Computed values

Task: estimate the DFT-LDA result for HfGaAl2 (#123) (remark: without LO-TO splitting).
Answer: highest phonon wavenumber at q = 0 (without LO–TO splitting) 319 cm^-1

Q: What does HISS give for LuGaO3 (#167) (remark: without LO-TO splitting)?
A: The highest phonon wavenumber at q = 0 (without LO–TO splitting) is 770 cm^-1.